Simulation summary

Within r2SCAN, the complex formed by a fluorine substitutional on carbon and a scandium substitutional on silicon (FC–ScSi) in 4H-SiC in P6_3mc (4H polytype, 0 charge state, at the C site with 4 Si neighbors at 1.89 Å and the Si site with 4 C neighbors at 1.89–1.90 Å) (remark: such values missed their lab check) is found to have a defect-induced change in the 1s binding energy of one carbon atom 5.0 Å from the center of the defect (initial-state model, relative to the perfect crystal) of 0.34 eV.